DFT results

Formula, Space group, System, Functional, Remark, Result
gas-phase dissociative ionization e⁻ + Ni(CO)3(NCMe) → Ni(CO)2(NCMe) + CO⁺ + 2 e⁻, -, NCMe: acetonitrile, B2GP-PLYP-D3(BJ)//ωB97X-D3(BJ), not checked against measurements, "Eth (thermochemical, 0 K) 15.54 eV"
Mo(110) with one threefold-site O atom per two top-layer Mo atoms (2×1 periodicity), -, "F atom (in F4Mo; bonded to Mo; one of 3 alike) of reacted MoF6 (split into F4Mo (on Mo and O) and 2 × F (on Mo)), adsorbed at a surface density of 0.89 × 10¹⁴ per cm²", r2SCAN ΔSCF on r2SCAN+rVV10 geometries, not checked against measurements; other products may be lower, "F 1s binding energy shift relative to F bonded to Mo in gas-phase MoF6 (work function of the adsorbate-free surface added) -4.33 eV; F 1s CLS in the initial-state approximation, relative to F bonded to Mo in gas-phase MoF6, after addition of the adsorbate-free slab's work function -1.76 eV; F 1s final-state shift (screening part only) vs. Mo-bonded F in MoF6(g), after adding the adsorbate-free surface work function -2.57 eV"
beta-SiC, -, nickel atom occupying a silicon lattice site (Ni_{Si}), DD-RSH-CAM, -, "d_min(Ni–C), q = +1 2.00 Å; off-center displacement of Ni (charge state +1) 0.08 Å; d_min(Ni–C), q = 0 1.96 Å; off-center displacement of Ni (charge state 0) 0.04 Å; d_min(Ni–C), q = -1 1.98 Å; off-center displacement of Ni (charge state -1) 0.00 Å"
organosilicate glass (SiCOH) with CH3/Si = 1/3 (Si30C10O55H30 model), -, "reaction Si-CH3 + NH3 → Si-NH2 + CH4 of one molecule with one Si-CH3 bond, attack at the Si of one SiO3C1 unit, 1.83 Å bond taken as typical, leaving C attached to 3 H and 1 Si at 110°, 111° and 111° to this bond", PBE0-D3(BJ) on r2SCAN+rVV10 geometries, not checked against measurements; the glass is a bond-switching model, energy of the pre-reaction complex relative to the gas-phase molecule and the bare glass -0.39 eV
bare Ru(0001), -, "reaction [C2H3O2]* + Hf(MeCp)2Me(OMe) → Me* + [C2H3O2]Hf(MeCp)2(OMe)* (Hf(MeCp)2Me(OMe) = methoxo(methyl)bis(methylcyclopentadienyl)hafnium) at a full inhibitor layer of acetic acid (bound by AcOH → C2H3O2* + ½ H2; 7.6 per nm²), 1.57 nm² cell, gas at 10 Pa", transition-state theory on optB88-vdW//r2SCAN+rVV10, "not checked against measurements; from a constrained structure, not a true saddle; with estimated vibrations", "log10 of the first-order rate constant for reaction of the adsorbed species, in s⁻¹, at 250 °C -33.3"
Hf-doped rocksalt AlN with Hf on 6.25% of cation sites and charge-compensating cation vacancies on 2.08%, -, "fully relaxed, single Al44Hf3N48 SQS", r2SCAN, the same calculation in r2SCAN+rVV10 missed its lab check, total energy relative to the wurtzite structure 282.4 meV per formula unit
gold cluster (n = 6) on a bare GaAs(110) substrate, -, "minimum-energy configuration found, non-reacted with the surface", rev-vdW-DF2, the same calculation in r2SCAN+rVV10 missed its lab check; the flat form isn't level, "Eb = [n E_adatom/slab − E_cluster/slab − (n − 1) E_slab]/n 0.57 eV; E_form per atom (vs. bulk metal) 0.56 eV; per-atom atomisation energy of the adsorbed cluster into gas-phase atoms, leaving the clean slab 2.81 eV; splitting energy into 4-atom + 2-atom adsorbed clusters 0.52 eV; splitting energy into 3-atom + 3-atom adsorbed clusters 0.31 eV"
gas-phase reaction Hf(CH3O)(MeCp)2(CH3) + Si(OH)(NH2)3 → Hf(OSi(NH2)3)(MeCp)2(CH3) + CH3OH, -, second reactant: a molecular model of a silanol on nitride; surface modeled: silicon nitride, PBE0-D3(BJ)//ωB97X-D3(BJ), not checked against measurements, ΔH_rxn at 298 K -28.6 kJ mol⁻¹
aqueous reaction of HF with Si(NH2)2F–NHSiH3 (a molecular model of silicon nitride) to cleave the Si–N linkage, -, "1 further explicit water, etchant at 1 mol/L, associative path", ωB97M-V/SMD//B3LYP-D4, "this method missed its lab check; probably overstates the barrier, as another protonated group would leave first; ωB97M-V's Si-N barriers are far below those from measured etch rates", gas-phase ΔEel part of the activation Gibbs energy at 25 °C 41.5 kJ mol⁻¹; implicit-solvent correction to the activation free energy at 25 °C 48.8 kJ mol⁻¹; zero-point vibrational energy (ZPVE) contribution to the Gibbs energy of activation at 25 °C -12.3 kJ mol⁻¹; thermal enthalpy contribution to ΔG‡ at 25 °C -5.3 kJ mol⁻¹; entropic barrier −TΔS‡ at 25 °C 12.0 kJ mol⁻¹
"one Ga atom on free-standing monolayer 1T-SnS2 with two S vacancies, one in each face and as close as they can be", -, where it lands, r2SCAN+rVV10, the spin state depends on the k-mesh, Hirshfeld moment on Ga 0.06 Bohr magnetons; total spin moment M_tot 1 Bohr magnetons
gas-phase ion-pair formation e⁻ + AlEt2Cl → AlEtCl⁻ + C2H5⁺ + e⁻, -, -, B2GP-PLYP-D3(BJ)//ωB97X-D3(BJ), not checked against measurements, "Eth (thermochemical, 0 K) 9.81 eV"
amorphous InGaZnO4, -, "O atom (bonded to 4 In; 2.74 Å from the defect) at an O vacancy holding one H (charge -1; as H on metal; the missing O was bonded to 1 In, 1 Ga and 1 Zn; nearest metals In at 1.8 Å, Zn at 1.9 Å, Ga at 2.1 Å, In at 2.7 Å and In at 3.5 Å)", r2SCAN, "not checked against measurements; a learned potential made the glass; it may ionize in a larger cell; metals trap two of the electrons, and in HSE06 such forms are almost never as stable as charge +1; without the cell's charged background, about 0.2 eV higher per unit of positive charge; with the core hole its sign may differ", initial-state chemical shift of the O 1s binding energy from its mean in the defect-free film 0.00 eV; initial-state O 1s core-level binding energy shift relative to the same atom in the defect-free structure -0.42 eV
Ga2O3 in the amorphous state, -, "O atom (bonded to 3 Ga; 3.81 Å from the defect) at an O vacancy holding one H (charge -1; as H on metal; the missing O was bonded to 4 Ga; nearest metals Ga at 1.9 Å, Ga at 2.1 Å, Ga at 2.2 Å, Ga at 2.3 Å and Ga at 3.2 Å)", LAK on r2SCAN geometries, "such values missed their lab check; a learned potential made the glass; metals trap two of the electrons, and in HSE06 such forms are almost never as stable as charge +1", ¹⁷O quadrupole coupling constant (C_Q) 5.65 MHz
zinc-blende BN, -, "yttrium atom occupying a boron lattice site (Y_{B}), with 1 × 10²⁰ cm⁻³ of charge-neutral defects", HSE06 (partly with r2SCAN force constants) + T-matrix and Boltzmann transport, "the same calculation in r2SCAN missed its lab check; from a small supercell, whose images affect the defect strongly", decrease in the lattice contribution to the thermal conductivity at room temperature 68 %; thermal resistivity increment ΔW (300 K) 2.4 m K/kW
gas-phase dissociative ionization e⁻ + pyrazole → C3H3N2 (SMILES C1=C[N]N=C1) + H⁺ + 2 e⁻, -, -, B2GP-PLYP-D3(BJ)//ωB97X-D3(BJ), this method's mean absolute error is over its lab check's limit, "Eth (thermochemical, 0 K) 18.24 eV"
CrO2F2 sublimation, -, "layered, space group P21/c, Z = 4 per primitive cell", rev-vdW-DF2, "this method missed its lab check on differences between like compounds; probably too high, as the crystal has no thermal expansion or disorder; the volume may be wrong, to judge by measurements; the crystal's bond lengths may be wrong, to judge by measurements", Δ_subS at 298 K and 1 bar 167 J/(mol K)
freestanding (101)-oriented tetragonal Hf0.5Zr0.5O2 (P42/nmc) thin film with a thickness of 8 cation layers, -, "indices based on a 3.6 × 3.6 × 5.2 Å unit cell, alternating Hf/Zr layers, 4 substitution(s) of 2 F for one O per 45 Å² on each side", PBEsol on r2SCAN+rVV10 geometries, not checked against measurements, bulk energy of the parent phase with respect to monoclinic P21/c bulk 106.6 meV per cation
the gas-phase dissociative ionization e⁻ + ZrCl2 → ZrCl + Cl⁺ + 2 e⁻, -, -, r2SCAN-D4//ωB97X-D3(BJ), not checked against measurements; a ground state's spin is unsure, "Eth (thermochemical, 0 K) 18.31 eV"
bare Co(0001), -, "C atom (in CH3; bonded to 3 H, and to 3 Co of the surface; one of 2 alike) of reacted InMe3 (split into CH3In (on Co) and 2 × CH3 (on Co)), coverage 1.19 per nm²", r2SCAN on r2SCAN+rVV10 geometries, other products may be lower, Bader charge on C in the ground state -0.51 e; Bader charge of C with the core hole (hole charge included) -1.23 e; core-hole-induced increase in the adsorbate's Bader electron count (overestimates CT) 0.68
a-InGaO (In:Ga = 1:1), -, "O atom (bonded to 1 In and 2 Ga; 3.09 Å from the defect) at interstitial H (charge +1; as a hydroxyl; nearest metals Ga at 2.4 Å, In at 2.7 Å, Ga at 2.8 Å, In at 2.9 Å and In at 3.1 Å)", HSE06 on r2SCAN geometries, such values missed their lab check; a learned potential made the glass; includes a lasting rearrangement of the glass, ¹⁷O quadrupole coupling constant (C_Q) 5.76 MHz
Mn_Hf at the 180° domain wall on (010) in polar orthorhombic Hf0.5Zr0.5O2 (space group Pca2_1), -, "cations ordered in alternating (001) layers, Pbca-type wall reversing the tetragonal pattern but keeping polar-layer registry, q = 0 defect on the (0, 0, 0) site of the paraelectric parent cell, one per 53 Å² of wall", r2SCAN+rVV10, not checked against measurements, "defect binding energy at the domain wall, where positive values favour binding -0.001 eV; absolute energy difference between the two domains 0.001 eV"
monoclinic HfO2, P21/c, "interstitial Ru, net spin 1 μB at charge +1 and 0 μB at charge 0", r2SCAN, this method missed its lab check, transition level ε(0/1+) measured from the VBM 3.07 eV; transition level ε(0/1+) measured down from the CBM 1.52 eV
decomposition of (CH3)3CN* into CH3C(CH2)(CH3)N* and H* over the Mo/Si-terminated (110) facet of MoSi2 in its tetragonal phase, -, -, RPBE//rev-vdW-DF2, not checked against measurements, ΔE_rxn (species adsorbed separately) 0.68 eV
OH-terminated amorphous SiO2 (4.1 OH nm⁻²), -, "reaction O-[C3H9Si]* + InCp → O-In* + [C3H9Si]C5H5 (InCp = (cyclopentadienyl)indium) at a full inhibitor layer of (dimethylamino)trimethylsilane (bound by SiMe3(NMe2) + H* → SiC3H9* + C2H7N; 2.8 per nm²), less one molecule per cell,, A = 1.45 nm² per cell", optB88-vdW//r2SCAN+rVV10, not checked against measurements; one patch of a glass that a learned potential made; the slab has a lower form, "apparent barrier (transition state vs. separated reactants) 1.85 eV; activation barrier from the adsorbed state 2.61 eV; final-state energy with products adsorbed, relative to reactants at infinite separation 0.35 eV; E(separated products) − E(separated reactants) 1.38 eV"
gas-phase reaction SiF4 → SiF3 + F, -, -, a collision-limit estimate on ωB97M(2)//PBE0-D3(BJ) with Lindemann falloff, not checked against measurements, "log10(k_max / s⁻¹) at 300 °C in 100 Pa N2, with k_max an upper bound on the rate constant -44.1"
gas-phase dissociative ionization e⁻ + IrMe(CO)3 → IrMe(CO)2 + CO⁺ + 2 e⁻, -, -, PBE0-D3(BJ)//ωB97X-D3(BJ), not checked against measurements, "Eth (thermochemical, 0 K) 15.96 eV"
neutral Sn atom interacting with a neutral Bi atom in vacuum, -, "most stable electronic state found, E = 0 for the dissociated atoms", scalar-relativistic Hartree-Fock, not checked against measurements, interatomic potential energy U(r) at r = 0.4 Å 8983.9 eV; interatomic potential energy U(r) at r = 0.45 Å 6320.3 eV; interatomic potential energy U(r) at r = 0.5 Å 4607.0 eV; interatomic potential energy U(r) at r = 0.6 Å 2613.1 eV; interatomic potential energy U(r) at r = 0.7 Å 1529.5 eV; interatomic potential energy U(r) at r = 0.8 Å 929.2 eV
gas-phase reaction Al(CH3CH(CH2)CH3)2(CH3O) → Al(CH3CH(CH2)CH3)(CH3O)(CH3) + CH3CHCH2, -, -, RPBE//PBE0-D3(BJ), the same calculation in ωB97M-V missed its lab check, enthalpy of reaction at 298 K 30.3 kJ mol⁻¹
one Ru atom adsorbed on 4% biaxially tensile-strained free-standing pristine monolayer 1H-MoS2, -, -, RPBE on r2SCAN+rVV10 geometries, not checked against measurements; assumes that the spin changes freely, through-plane migration barrier across the sheet from the landing site 1.34 eV; cross-layer diffusion barrier from the global-minimum site 1.32 eV
reaction Ti(N(CH3)2)2Cl2* + Al* → Ti(N(CH3)2)2Cl* + AlCl* on Al-terminated Al3Ti(110), -, -, harmonic transition-state theory on optB88-vdW//rev-vdW-DF2, "the same calculation in rev-vdW-DF2 missed its lab check on barriers; a lower path, on which other bonds change too, may exist", "log10 of the site-normalized forward rate constant in s⁻¹ at unit coverages, 200 °C 2.9; log10 of the site-normalized forward rate constant in s⁻¹ at unit coverages, 300 °C 4.7; log10 of the site-normalized forward rate constant in s⁻¹ at unit coverages, 400 °C 6.0; common logarithm of the rate constant of the back reaction in s⁻¹ per site, at 300 °C and unit coverages 1.4"
gas-phase dissociation Zr(NEt2)2 → Zr(NEt2) + NEt2, -, -, PBE0-D3(BJ)//ωB97X-D3(BJ), not checked against measurements; a ground state's spin is unsure, BDE(0 K) 3.88 eV
bare tungsten(110), -, "reaction HfCp(NMe2)3 → C11H22HfN3* + H* (by C-H scission; HfCp(NMe2)3 = (cyclopentadienyl)tris(dimethylamido)hafnium) at a full inhibitor layer of C6H6 (bound by C6H6 → C6H5* + ½ H2; 2.7 per nm²), A = 1.48 nm² per cell", rev-vdW-DF2//r2SCAN+rVV10, not checked against measurements, "apparent barrier (transition state vs. separated reactants) 0.74 eV; activation barrier from the adsorbed state 1.53 eV; transition-state destabilization by the inhibitor (positive if raised), inhibited minus uninhibited surface at their respective best sites 3.41 eV"